Calculated properties

According to r2SCAN meta-GGA, the Σ3 (112)[1-10] symmetric tilt grain boundary in fluorite CoSi2 with P at the Co site (2.89 solutes per nm² of boundary) (remark: the solute changed the boundary's structure) has a minimum P–Co separation of 2.23 Å, a minimum P–Si separation of 2.36 Å, a Q_Bader of solute P of -1.40 e and a normal expansion relative to the clean grain boundary of 0.11 Å.